hybrid DFT (HSE06) run on cubic Y2O3, Hf at the Y position, charge 0, spin 1/2, on the Y site with 6 O at a mean 2.28 Å, about C1 symmetry, nucleus: Y with 6 O at 2.27 to 2.36 Å, 3.82 Å from the atom with the most spin (remark: hardly checked against measurements for such a metal; the orbital term is left out, and may be large; the isotropic part lacks core polarization) finished: A_iso(⁸⁹Y) = -29.0 MHz, ⁸⁹Y dipolar hyperfine coupling constant T (A∥ = A_iso + 2T) = -1.36 MHz